DFT results

According to r2SCAN, ZrTaCAs (P-3m1, #164) has a magnetic moment per atom of 0.00 μB per atom.
According to HSE06, Cs2TeS2 (Cmc21, #36) has a calculated E_g of 2.10 eV.